formula  symmetry  case  theory  result
orthorhombic Pd6Si  Cmcm  -  PBEsol+DMFT at 600 K with a fixed double counting, paramagnetic  DMFT bandgap E_g in the PM phase 0.0 eV; DMFT mass enhancement 1/Z 1.06; DMFT electronic specific heat coefficient per formula unit 6.3 mJ/(mol K²); largest equal-time local moment along one axis in DMFT 0.69 μ_B; largest long-lived local moment along one axis in paramagnetic DMFT 0.03 μ_B
Mg8Co3Cu5Sb8  R3m  double counting: fixed, bands: pbesol, kelvin: 600  PBEsol+DMFT at 600 K with a fixed double counting, paramagnetic  DMFT bandgap E_g in the PM phase 0.0 eV; DMFT mass enhancement 1/Z 1.47; DMFT electronic specific heat coefficient per formula unit 41.4 mJ/(mol K²); largest long-lived local moment along one axis in paramagnetic DMFT 0.44 μ_B; largest equal-time local moment along one axis in DMFT 1.37 μ_B